DFT results

When K2PdHg2Cl8 (C2/m, monoclinic) is calculated with HSE, the volume is 29.3 Å³ per atom.